Crystal, Space group, Case, Method, Remark, Result
P21/c monoclinic phase of HfO2 with C dopants occupying 6.25% of cation sites, -, "relaxed lattice parameters and positions (zero stress), one Hf30C2O64 SQS, no configurational averaging", GGA-PBEsol, not checked against measurements, shortest pseudocubic lattice parameter 5.128 Å; length of the middle pseudocubic axis 5.140 Å; pseudocubic long-axis length 5.289 Å
reaction Ti(C6H6)* → Ti(cyclo[CCHCHCHCHCH])* + H* on Al-terminated Al3Ti(110), -, -, rev-vdW-DF2, -, transition-state C–H bond length for the bond being broken 1.66 Å; magnitude of the TS imaginary frequency with the slab atoms held fixed 1202 cm-1; transition-state net Bader charge of the adsorbate -0.55 e; ZPVE correction to the forward barrier height -0.20 eV
"indium gallium oxide (amorphous, 1 In per 5 Ga)", -, "O atom (bonded to 4 Ga; to 3 Ga without the defect; 4.00 Å from the defect) at an O vacancy holding one H (charge -1; as H on metal; the missing O was bonded to 3 Ga; nearest metals Ga at 1.6 Å, In at 1.8 Å, Ga at 2.1 Å, Ga at 3.1 Å and Ga at 3.4 Å)", HSE06 on r2SCAN geometries, "such values missed their lab check; a learned potential made the glass; metals trap two of the electrons, and in HSE06 such forms are almost never as stable as charge +1; the sign means little, as η is near 1", ¹⁷O QCC (C_Q) 1.52 MHz
"hydroxylated m-HfO2(-111) (2.3 terminal OH nm⁻², 2.3 bridging OH nm⁻²)", -, "reaction O-Hf(NEtMe)3* + OH → O-Hf(NEtMe)2(OH)* + NEtMe (ligand's substitution by a radical; following O-H* + Hf(NEtMe)4 → O-Hf(NEtMe)3* + HNEtMe; the grafted Hf is bonded to two O of the surface), 1.31 nm² surface cell", HSE06-D3(BJ)//r2SCAN+rVV10, not checked against measurements, "ΔE_rxn from the separated reactants to the separated products -1.80 eV; reaction energy ΔE, separated reactants → separated products, at the most favorable site found -1.90 eV"
freestanding (110)-oriented rutile GeO2 (P42/mnm) film 3 cation layers thick, -, zero adsorbate coverage, LDA on r2SCAN+rVV10 geometries, not checked against measurements, E_surf (mean of both faces) 1.37 J m-2; energy with the rutile-structured bulk (P42/mnm) taken as zero 511.7 meV per cation; abs. face-to-face vacuum-level offset 0.00 eV
CH3C(CH2)CHC(CH3)CH2O(ads) → CH3C(CH)CHC(CH3)CH2O(ads) + H(ads) on the Ru(0001) surface, -, -, RPBE//rev-vdW-DF2, -, "forward barrier Ea,fwd, referenced to the adsorbed reactant 0.34 eV"
"amorphous mixed oxide of indium, gallium and zinc in the atomic proportions 3:2:1", -, "Ga atom (bonded to 4 O; 3.85 Å from the defect) at interstitial H (charge +1; as a hydroxyl; nearest metals In at 2.6 Å, Ga at 2.6 Å, In at 2.8 Å, In at 3.1 Å and In at 3.1 Å)", LAK on r2SCAN geometries, such values missed their lab check; a learned potential made the glass; includes a lasting rearrangement of the glass, C_Q(⁷¹Ga) 32.1 MHz
noncrystalline SiO2 surface with 4.1 OH per 100 Å², -, "etch step (*O)3SiF + ClF3(g) → (*O)2SiF2 + *OClF2 (ClF3 breaking the Si-O back bond), cleavage of the 1.63 Å bond of the Si initially coordinated by F at 1.59 Å and O at 1.60, 1.61 and 1.63 Å, cell area 1.45 nm²", r2SCAN+rVV10, "one patch of a glass that a learned potential made; one site of one small amorphous model; the reference surface relaxed to a lower form; the surface is metastable, as it has a lower form", equilibrium length of the product's new Si-F bond 1.57 Å; equilibrium length of the product's new O-Cl bond 1.72 Å
CF3CHO(ads) → CF3CO(ads) + H(ads) on the Ir(111) surface, -, -, harmonic transition-state theory on r2SCAN+rVV10//rev-vdW-DF2, the same calculation in rev-vdW-DF2 missed its lab check on barriers; the saddle is mainly another motion than the bond's breaking, "log10 of the forward rate constant in s⁻¹ at 200 °C 10.7; log10 of the forward rate constant in s⁻¹ at 300 °C 11.0; log10 of the forward rate constant in s⁻¹ at 400 °C 11.2; log10 of the reverse rate constant in s⁻¹ at 300 °C, per site at unit coverages 4.5; base-10 logarithm of the reactive sticking coefficient at 300 °C 0.0"
molybdenum, "Im-3m, No. 229", "Co solute atom at the (110) surface, substitutional Co on a step-edge Mo site of unreconstructed vicinal (5 4 -1), 11.5 Å wide terraces, one Co every 8.1 Å along the [1-11] step direction", RPBE on rescaled PBEsol geometries, -, local magnetic moment on Co 1.0 Bohr magnetons
InGaZnO4 in the amorphous phase, -, "Ga atom (bonded to 4 O at 1.78 to 1.90 Å), undefected host, quenched structure no. 8", HSE06 on r2SCAN geometries, such values missed their lab check; a learned potential made the glass, C_Q(⁷¹Ga) 23.9 MHz
Rh(acac)3 adsorbed on Si-terminated MnP-type RhSi(011) (axes b < a < c) precovered with 2.5 N(CH3)2 per nm², -, "1.58 nm² cell, acac: acetylacetonate", optB88-vdW//rev-vdW-DF2, the same calculation in rev-vdW-DF2 missed its lab check on clean surfaces; it binds differently on the clean surface, ΔE_ads relative to the clean surface (positive = weaker adsorption) 0.34 eV
an extra P atom in amorphous WN, -, "relaxed from the largest voids, mean over sites", PBEsol on r2SCAN geometries, not checked against measurements; a learned potential made the glass; the glass settled further at some sites, heat of solution relative to bulk P 0.34 eV
Al/Ni-terminated NiAl(110) bearing a Me-amd adlayer, -, "0.94 nm² cell, Me-amd: N,N'-dimethylacetamidinate", rev-vdW-DF2, -, "surface work function at 1.1 adsorbates/nm² 3.58 eV; q_Bader per adsorbate (average, 1.1 nm⁻²) -0.90 e; surface work function at 2.1 adsorbates/nm² 2.89 eV; q_Bader per adsorbate (average, 2.1 nm⁻²) -0.94 e; surface work function at 3.2 adsorbates/nm² 2.52 eV; q_Bader per adsorbate (average, 3.2 nm⁻²) -0.89 e"
binding of C2H5NO2 to [WO4]²⁻ in water to give [WO3(C2H4NO2)(OH)]²⁻, -, "ligand, in any protonation state: glycinate", PBE0-D3(BJ)/SMD//B3LYP-D4 with 12 explicit outer waters, "not checked against measurements, and ωB97M-V/SMD's mean absolute error on binding constants is 1.8 log units", log K at 25 °C -3.3
"Cl adsorbed on clean Pd(110), coverage 18.7 nm⁻²", -, "removal of one surface atom as PdCl2(g), 0.86 nm² surface cell", r2SCAN+rVV10, "not checked against measurements; a rebuilt layer, which a real surface needn't reach; an upper bound; its electronic state is in doubt; r2SCAN+rVV10's magnetism here may be an artefact", "ΔE_removal at the most favorable site found, with any ligands drawn from the surface 4.29 eV"
O on Sn's site in free-standing monolayer SnO, -, -, r2SCAN+rVV10 with spin–orbit coupling, the same atoms are lower as another defect; such values missed their lab check, (2−/−) level relative to the valence band maximum 1.83 eV; (2−/−) level's depth below the conduction band minimum 1.58 eV; defect level ε(-1/-2) with respect to the vacuum level -4.03 eV
"amorphous mixed oxide of indium, gallium and zinc in the atomic proportions 1:4:1", -, "O atom (bonded to 1 In and 2 Ga at 1.87 to 2.15 Å), undefected host, quenched structure no. 2", LAK on r2SCAN geometries, such values missed their lab check; a learned potential made the glass, ¹⁷O QCC (C_Q) 5.19 MHz
atomic phosphorus on Cu(110), -, "1.8 P/nm², most stable site", rev-vdW-DF2, -, P z-coordinate relative to the top atoms of the clean slab (positive towards vacuum) 1.01 Å; minimum P–Cu interatomic distance 2.34 Å; Bader charge of the phosphorus atom -0.40 e
"C2H2(a) → CHC(a) + H(a) on the Si-terminated (111) face of TiSi2, Strukturbericht C54", -, -, optB88-vdW//rev-vdW-DF2, the same calculation in rev-vdW-DF2 missed its lab check, "forward barrier Ea,fwd, referenced to the adsorbed reactant 1.75 eV; transition-state energy referenced to the vapor-phase reactant -0.68 eV"
4H-SiC (P63mc) with Ga on 1.56% of the Si sites (7.6×10²⁰ cm⁻³), -, "periodic array of neutral dopants, site beside 4 C (hexagonal), at the undoped r2SCAN lattice, site symmetry 3m, no spin-orbit coupling", TASK on r2SCAN geometries, not checked against measurements, calculated undoped band-gap energy Eg0 2.955 eV
non-crystalline Al2O3 with 7.2 surface OH groups per square nanometer, -, "reaction O-H* + Mo(MeCp)(CO)2(NO) → O-Mo(CO)2(NO)* + MeCpH (Mo(MeCp)(CO)2(NO) = dicarbonyl(methylcyclopentadienyl)(nitrosyl)molybdenum), 1.11 nm² supercell", optB88-vdW//r2SCAN+rVV10, r2SCAN+rVV10 missed its lab check on barriers; a higher saddle may lie on the way; crowded by its periodic images; one patch of a glass that a learned potential made; the slab has a lower form, "Ea from the adsorbed state 1.22 eV; transition-state level, with the zero of energy at the separated reactants 0.00 eV"
"indium zinc oxide (amorphous, 5 In per 1 Zn)", -, "In atom (bonded to 5 O at 2.10 to 2.15 Å), undefected host, quenched structure no. 1", HSE06 on r2SCAN geometries, "such values missed their lab check, which had only other elements; a learned potential made the glass", ¹¹⁵In nuclear quadrupole coupling constant (C_Q) 178 MHz
the gas-phase dissociative ionization e⁻ + InHBr → InH⁺ + Br + 2 e⁻, -, -, CCSD(T)//ωB97X-D3(BJ), not checked against measurements, thermodynamic energy threshold E_thr at 0 K 10.15 eV